- bixbyite indium oxide [#206], Zn–Zn defect pair (Zn_In–Zn_In), q = -1, S = 1/2, 6-fold and 6-fold coordinated In sites with mean O–In distances of 2.18 and 2.19 Å, approximate C1 symmetry: r²SCAN on HSE06 geometries (remark: this charge is never the stable one) total spin population on the In atoms -0.02 electrons, total spin population on the O atoms 0.98 electrons, total spin population on the Zn atoms 0.04 electrons